{"compound": "LaCoNiAs2", "space_group": "P4/nmm", "method": "DFT (r2SCAN)", "average QTAIM charge of La [e]": 1.55, "average QTAIM charge of Co [e]": -0.03, "average QTAIM charge of Ni [e]": -0.17, "average QTAIM charge of As [e]": -0.67}
{"compound": "LiMn2Cr3O8", "space_group": "R3m", "method": "hybrid DFT (HSE06)", "calculated lowest direct bandgap [eV]": 2.38}
{"compound": "Ni2MnPtO8", "space_group": "P2/m", "method": "r²SCAN+U", "V_zz at the Ni nucleus [×10²¹ V/m²]": -0.52, "η_Q(Ni)": 0.20, "absolute value of the nuclear quadrupole coupling constant of nickel [MHz]": 2.03, "highest zero-field quadrupole resonance frequency of the Ni nuclei [MHz]": 1.02, "V_zz at the Mn nucleus [×10²¹ V/m²]": -3.17, "η_Q(Mn)": 0.30}
{"compound": "Mg2Hf2Pt3", "space_group": "R-3m", "method": "DFT (r2SCAN)", "electron occupation of the 5d subshell per hafnium atom": 3.1, "DOS-weighted average of E − E_F over occupied Hf 5d states [eV]": -3.45, "electron occupation of the 5d subshell per platinum atom": 9.0, "DOS-weighted average of E − E_F over occupied Pt 5d states [eV]": -4.26}
{"compound": "hexagonal Sm3FeGaS7", "space_group": "P63", "method": "DFT (r2SCAN)", "highest spin magnetic moment μ_spin in any atom-centred sphere with 4f moments left out [Bohr magnetons]": 3.34, "average spin splitting in the highest 1 eV of occupied states [eV]": 0.017, "average spin splitting in the lowest 1 eV of unoccupied states [eV]": 0.008, "energy of the most stable non-altermagnetic spin configuration with respect to the most stable altermagnetic one [meV per magnetic atom]": 0.0}
{"compound": "triclinic Sn(SCN)2", "space_group": "P-1", "method": "r²SCAN+rVV10", "C45 [GPa]": 1.3, "C46 [GPa]": 1.0, "C56 [GPa]": 1.3}
{"compound": "C20H15OPS2", "space_group": "P-1", "method": "hybrid DFT (HSE06)", "calculated band gap E_g [eV]": 2.93}
{"compound": "orthorhombic CaNiGeSi", "space_group": "Cmcm", "method": "DFT (r2SCAN)", "E_form [eV atom⁻¹]": -0.63}
{"compound": "hexagonal Zr2Ir3Ga", "space_group": "P63/mmc", "system": "Ir-193 Moessbauer spectrometry", "method": "DFT (r2SCAN)", "isomer shift (IS) at the Ir site relative to Ir metal [mm/s]": 0.56}
{"compound": "hexagonal K3LiIr2O9", "space_group": "P63/mmc", "method": "DFT (r2SCAN)", "E_form [eV atom⁻¹]": -1.24}
{"compound": "Zn3In2O6", "space_group": "P1", "method": "hybrid DFT (HSE06)", "calculated band gap E_g [eV]": 2.43, "experiment": "Zn3In2O6 (lamellar, wurtzite-type ZnO slabs interspersed with InO3 lamella, R-3m): band gap 2.6 eV"}
{"compound": "monoclinic Na2YNpTe4", "space_group": "P2/m", "method": "r²SCAN+rVV10", "electron occupation of the 5p subshell per tellurium atom": 4.8, "mean energy of the filled tellurium 5p states measured from the valence band edge [eV]": -2.24}